{"formula": "orthorhombic Ag2(BF4)F2", "sg": "Pmc2_1, No. 26", "xc": "r2SCAN", "theoretical density [g/cm3]": 4.25, "energy above the convex hull of competing phases [meV atom⁻¹]": 38, "atomisation energy per atom [eV/atom]": 4.00, "density of states at the Fermi energy [per eV per atom]": 0.22}
{"formula": "hexagonal KSnAs", "sg": "P6_3mc, No. 186", "xc": "r2SCAN", "theoretical density [g/cm3]": 4.07, "energy above the convex hull of competing phases [meV atom⁻¹]": -38, "atomisation energy per atom [eV/atom]": 2.83}